Calculated properties

We ran RS-DDH on HgGaCl4 (No. 2) and found that its calculated smallest direct gap is 4.981 eV.